Simulation summary

Calculations on the reaction SiH2(NHtBu)2 → SiH2(NHtBu)* + NHtBu* (dissociative adsorption) on Si(100)-p(2×2) buckled-dimer surface, adsorbate-free (slab area 1.18 nm² per cell) with HSE06-D3(BJ)//r2SCAN+rVV10 (remark: not checked against measurements) yield an adsorption energy before reaction (negative if bound) of -2.20 eV, a reaction energy (from the separated reactants to the product) of -2.77 eV and a reaction energy (from the separated reactants to the product, at the best site found) of -3.29 eV.

With HSE06-D3(BJ)//r2SCAN+rVV10 with a ωB97M-V cluster correction, we obtain for the etch step (*O)2SiF2 + CF2(g) → (*O)SiF2-CF2-*O (CF2 inserting into the Si-O back bond; once the site has reacted with 1 HF) on amorphous SiO2 with 4.1 × 10¹⁴ F atoms/cm² (Si–F = 1.56/1.57 Å and Si–O = 1.60/1.60 Å for one Si of the site before scission of its 1.60 Å bond, 1.45 nm² supercell) (remark: not checked against measurements; one patch of a glass that a learned potential made; one site of one small amorphous model; the surface is metastable, as it has a lower form) an adsorption energy before reaction (negative if bound) of -0.23 eV and a reaction energy (from the separated reactants to the product) of -0.61 eV.